| formula | symmetry | case | theory | density of states within about 0.4 eV of the Fermi level [states/eV per atom] |
|---|---|---|---|---|
| Sc3ZnAl3Si2 | P-62m | Au substituting for Zn, 25% Au | r2SCAN+SOC | 0.465 |